Computed values

rev-vdW-DF2 gives solid C9H20BN (SMILES [BH3-][N+]12CCCCC1CCCC2) (molecular crystal, SG Pnma, 4 f.u./primitive cell) (remark: this method missed its lab check on differences between like compounds) a change in zero-point energy on sublimation of -3.2 kJ/mol. rev-vdW-DF2 predicts that the sublimation Mo2Cl10(s) → Mo2Cl10(g) (molecular crystal, space group P21/c, 4 formula units per primitive cell) (remark: this method missed its lab check on differences between like compounds; the crystal's electronic state is unsure) has a change in zero-point energy on sublimation of -1.3 kJ/mol. rev-vdW-DF2 predicts that solid Ti(C18H15As)2Cl4 (C18H15As has SMILES c1ccc([As](c2ccccc2)c2ccccc2)cc1) (molecular crystal, space group P-1, 1 formula unit per primitive cell, one ordered component of a disordered crystal) (remark: this method missed its lab check on differences between like compounds) has a change in zero-point energy on sublimation of -4.4 kJ/mol.